C<sub>12</sub>H<sub>8</sub>Ag<sub>2</sub>FeN<sub>8</sub> in #15 | r2SCAN+rVV10 | shear modulus 11.7 GPa | Young's modulus 31.2 GPa | Poisson ratio 0.33 | density 2.56 g/cm³ | hydrostatic bulk modulus 28.4 GPa | universal anisotropy index 5.4
Cu2WO4 in P-1 | DFT (r2SCAN) | shear modulus 25.1 GPa | Young's modulus 66.1 GPa | Poisson ratio 0.32 | density 7.10 g/cm³ | hydrostatic bulk modulus 44.1 GPa | universal anisotropy index 2.8
Nd2Zn6Ge3 in P-62m | DFT (r2SCAN) | shear modulus 58.0 GPa | Young's modulus 142 GPa | Poisson ratio 0.22 | density 7.32 g/cm³ | hydrostatic bulk modulus 85.9 GPa | universal anisotropy index 0.00
Al<sub>2</sub>SbSe<sub>4</sub> in #126 | r2SCAN+rVV10 | shear modulus 22.4 GPa | Young's modulus 52.6 GPa | Poisson ratio 0.17 | density 4.42 g/cm³ | hydrostatic bulk modulus 25.5 GPa | universal anisotropy index 0.54
Bi<sub>2</sub>FeLa<sub>6</sub> in #225 | r2SCAN+rVV10 | shear modulus 15.2 GPa | Young's modulus 40.6 GPa | Poisson ratio 0.34 | density 7.88 g/cm³ | hydrostatic bulk modulus 42.2 GPa | universal anisotropy index 0.67
FeGeO<sub>3</sub> clinopyroxene in #15 | r2SCAN+U | shear modulus 52.8 GPa | Young's modulus 139 GPa | Poisson ratio 0.31 | density 5.11 g/cm³ | hydrostatic bulk modulus 119 GPa | universal anisotropy index 0.44; vs experiment: FeGeO3 (phase not stated): bulk modulus = 90 GPa
Ir<sub>4</sub>SrSi<sub>3</sub> in #123 | DFT (r2SCAN) | shear modulus 84.7 GPa | Young's modulus 211 GPa | Poisson ratio 0.25 | density 11.8 g/cm³ | hydrostatic bulk modulus 130 GPa | universal anisotropy index 0.77
Ir<sub>2</sub>CrTi<sub>3</sub> in #65 | DFT (r2SCAN) | shear modulus 112 GPa | Young's modulus 289 GPa | Poisson ratio 0.29 | density 11.2 g/cm³ | hydrostatic bulk modulus 228 GPa | universal anisotropy index 0.11
Ga<sub>4</sub>ZnSr<sub>5</sub> in #123 | DFT (r2SCAN) | shear modulus 22.8 GPa | Young's modulus 55.4 GPa | Poisson ratio 0.22 | density 4.44 g/cm³ | hydrostatic bulk modulus 32.4 GPa | universal anisotropy index 0.79
orthorhombic C4H3BF2LiNO4 in Pnma, No. 62 | r2SCAN+rVV10 | shear modulus 7.0 GPa | Young's modulus 18.4 GPa | Poisson ratio 0.32 | density 1.76 g/cm³ | hydrostatic bulk modulus 16.4 GPa | universal anisotropy index 1.2
RhCu<sub>2</sub>Ba<sub>2</sub>F<sub>12</sub> in #2 | DFT (r2SCAN) | shear modulus 26.0 GPa | Young's modulus 68.7 GPa | Poisson ratio 0.32 | density 5.34 g/cm³ | hydrostatic bulk modulus 63.3 GPa | universal anisotropy index 0.48
Ba2NdMoO6 in P-1 | r2SCAN+U | shear modulus 43.7 GPa | Young's modulus 118 GPa | Poisson ratio 0.35 | density 6.47 g/cm³ | hydrostatic bulk modulus 134 GPa | universal anisotropy index 1.9
ZnCuPtSc in #216 | DFT (r2SCAN) | shear modulus 30.6 GPa | Young's modulus 85.5 GPa | Poisson ratio 0.40 | density 10 g/cm³ | hydrostatic bulk modulus 137 GPa | universal anisotropy index 2.9
GaLa<sub>3</sub>Se<sub>2</sub> in #71 | r2SCAN+rVV10 | shear modulus 35.3 GPa | Young's modulus 89.6 GPa | Poisson ratio 0.27 | density 6.11 g/cm³ | hydrostatic bulk modulus 64.8 GPa | universal anisotropy index 1.9
ScTa4C5 in R-3m | DFT (r2SCAN) | shear modulus 217 GPa | Young's modulus 523 GPa | Poisson ratio 0.21 | density 12.1 g/cm³ | hydrostatic bulk modulus 298 GPa | universal anisotropy index 0.10
RuNiLaP<sub>2</sub> in #119 | DFT (r2SCAN) | shear modulus 42.6 GPa | Young's modulus 114 GPa | Poisson ratio 0.34 | density 7.00 g/cm³ | hydrostatic bulk modulus 117 GPa | universal anisotropy index 0.68
Ga<sub>4</sub>Pt<sub>3</sub>RuY<sub>2</sub> in #115 | DFT (r2SCAN) | shear modulus 32.6 GPa | Young's modulus 90.7 GPa | Poisson ratio 0.39 | density 10.4 g/cm³ | hydrostatic bulk modulus 141 GPa | universal anisotropy index 0.16
ZrTi3Ru2 in P4/mmm | DFT (r2SCAN) | shear modulus 83.5 GPa | Young's modulus 213 GPa | Poisson ratio 0.28 | density 7.48 g/cm³ | hydrostatic bulk modulus 158 GPa | universal anisotropy index 0.28
K<sub>3</sub>BS<sub>3</sub>O<sub>12</sub> in #73 | DFT (r2SCAN) | shear modulus 12.6 GPa | Young's modulus 33.0 GPa | Poisson ratio 0.31 | density 2.44 g/cm³ | hydrostatic bulk modulus 28.8 GPa | universal anisotropy index 0.86
Cu<sub>2</sub>SO<sub>4</sub> in #70 | r2SCAN+rVV10 | shear modulus 24.4 GPa | Young's modulus 65.6 GPa | Poisson ratio 0.35 | density 4.36 g/cm³ | hydrostatic bulk modulus 46.6 GPa | universal anisotropy index 5.6; vs experiment: density = 3.605 g/cm³
Ta<sub>6</sub>AlC<sub>3</sub>S<sub>6</sub> in #12 | DFT (r2SCAN) | shear modulus 81.8 GPa | Young's modulus 203 GPa | Poisson ratio 0.24 | density 9.13 g/cm³ | hydrostatic bulk modulus 129 GPa | universal anisotropy index 0.38
AuPtMg<sub>2</sub> in #123 | DFT (r2SCAN) | shear modulus 35.2 GPa | Young's modulus 95.6 GPa | Poisson ratio 0.36 | density 11.1 g/cm³ | hydrostatic bulk modulus 112 GPa | universal anisotropy index 6.4
V6IrGe in Pm-3 | DFT (r2SCAN) | shear modulus 108 GPa | Young's modulus 280 GPa | Poisson ratio 0.29 | density 8.85 g/cm³ | hydrostatic bulk modulus 224 GPa | universal anisotropy index 0.13
Ba<sub>4</sub>SiAs<sub>4</sub> in #218 | r2SCAN+rVV10 | shear modulus 22.2 GPa | Young's modulus 56.5 GPa | Poisson ratio 0.27 | density 4.92 g/cm³ | hydrostatic bulk modulus 41.8 GPa | universal anisotropy index 0.49
Sc<sub>4</sub>GeSe<sub>3</sub> in #65 | DFT (r2SCAN) | shear modulus 54.8 GPa | Young's modulus 135 GPa | Poisson ratio 0.23 | density 4.92 g/cm³ | hydrostatic bulk modulus 83.6 GPa | universal anisotropy index 0.52
Al<sub>2</sub>Ga<sub>2</sub>Ba in #129 | DFT (r2SCAN) | shear modulus 38.0 GPa | Young's modulus 92.8 GPa | Poisson ratio 0.22 | density 4.84 g/cm³ | hydrostatic bulk modulus 55.4 GPa | universal anisotropy index 0.07
BaTa4O11 in R32 | DFT (r2SCAN) | shear modulus 40.0 GPa | Young's modulus 112 GPa | Poisson ratio 0.40 | density 8.17 g/cm³ | hydrostatic bulk modulus 189 GPa | universal anisotropy index 29
Al<sub>3</sub>PdCa<sub>3</sub> in #12 | DFT (r2SCAN) | shear modulus 22.5 GPa | Young's modulus 57.8 GPa | Poisson ratio 0.29 | density 2.92 g/cm³ | hydrostatic bulk modulus 43.7 GPa | universal anisotropy index 1.4
MnCaF<sub>4</sub> in #140 | r2SCAN+U | shear modulus 29.7 GPa | Young's modulus 78.0 GPa | Poisson ratio 0.31 | density 3.73 g/cm³ | hydrostatic bulk modulus 69.9 GPa | universal anisotropy index 2.7
AuRhO2 in P63/mmc | DFT (r2SCAN) | shear modulus 51.0 GPa | Young's modulus 140 GPa | Poisson ratio 0.38 | density 10.8 g/cm³ | hydrostatic bulk modulus 182 GPa | universal anisotropy index 1.2
Ga<sub>4</sub>Co<sub>2</sub>Hf<sub>3</sub> in #174 | DFT (r2SCAN) | shear modulus 77.2 GPa | Young's modulus 198 GPa | Poisson ratio 0.28 | density 11 g/cm³ | hydrostatic bulk modulus 149 GPa | universal anisotropy index 0.67
Sr3Pt3Zn in Cmcm | DFT (r2SCAN) | shear modulus 28.4 GPa | Young's modulus 74.5 GPa | Poisson ratio 0.31 | density 8.85 g/cm³ | hydrostatic bulk modulus 65.5 GPa | universal anisotropy index 0.10